Computed values

At the r²SCAN+D3(BJ) level, a neutral O interstitial defect (Oᵢ) in Bi₂Sb₂Se₃Te₃ (Cm, monoclinic) (supercell of 30 atoms) shows a calculated max. energy gap near EF of 0.416 eV and a calculated energy separation between the highest filled and lowest empty states of 0.416 eV. According to PET-OMat-S+D3(BJ) (machine-learned potential), the (010) surface of Cd2HgSTe2 (Imm2) (6.7 Å film) has an E_surf of 0.38 J m-2. According to DFT (PBEsol), P substituting for As (PAs) (next to 3 Al and 1 In) in InAl₂As₃ (C222, orthorhombic) (1 of 12 replaced) has an a of 5.797 Å, a b lattice parameter of 17.34 Å, a c-axis length of 5.795 Å, a mean distance between the dopant and its 4 nearest neighbours of 2.441 Å and a change in average atomic volume of -0.922 %. According to DFT (PBEsol), the (112̄0) surface of ordered Ga₀.₅Al₀.₅N (P3m1, trigonal) (9.4 Å thick film) has a calculated band-gap energy of 2.33 eV. At the DFT (PBEsol) level, ZrGeSi₄N₈ (F4̄3m, cubic) shows an average electron effective mass of 0.30 mₑ. According to DFT (PBE), a two-dimensional structure of CdMnBr₂Cl₂ has a net magnetic moment μ of 0.83 μB/atom. According to DFT (PBEsol), the (112̄0) surface of ordered CdSe₀.₂Te₀.₈ (R3m, rhombohedral) (9.1 Å thick film) has an E_surf of 0.26 J m-2. At the DFT (PBE) level, a sheet of 2H-TaS2 (P63/mmc) (2 layers) shows a N(E) within ~0.2 eV of EF of 0.743 states/eV per atom. At the HSE06 hybrid DFT level, hexagonal barium cobaltite shows a net magnetic moment μ of 0.20 μB/atom. According to DFT (PBEsol), Hf₂BO (R3̄m, rhombohedral) has a N(E) within ~0.4 eV of EF of 0.291 states/eV per atom. According to DFT (PBEsol), Na5LiCl4Br2 (C2) has a GH of 14.51 GPa, a Hill-averaged Young's modulus of 36.48 GPa, a highest Γ-point phonon frequency of the simulation cell of 243.7 cm-1, a formation energy referenced to the Immm phases of Li₃Cl₂Br and Na₃Cl₂Br of 10.30 meV atom⁻¹, a νH of 0.257 and a polycrystalline longitudinal sound velocity of 4.122 km/s. According to MACE-MPA-0 (machine-learned potential), NaLiTaNbO₆ (C2, monoclinic) (remark: doubtful: the cell and its end members may not have kept one structure) has a formation energy referenced to the C2 phases of Li₂TaNbO₆ and Na₂TaNbO₆ of -2.689 meV atom⁻¹.